three-step thermal ALD of Ir on the Ir(111) surface with sequential Ir(CH2CHCH2)(CO)3, NH3 and H2 exposures, doses: 10 Pa for 2 s then 100 Pa for 10 s then 100 Pa for 10 s, with 5 s purges by a mean-field microkinetic model on optB88-vdW//rev-vdW-DF2 (worse than guessing on published processes) (remark: this model missed its lab check; the model has no sink for the precursor's carbon, so any that stays limits growth; self-limited growth, with solid C favoured; growth that counts as self-limited may still rise with the dose) => net Ir deposition per ALD cycle at 200 °C 4.6 atoms/nm²